First-principles data

Within r²SCAN+rVV10, Mn2CoO6 (space group C2/m) (remark: not the ground state) is found to have a largest spin moment on one atom of 2.686 μB.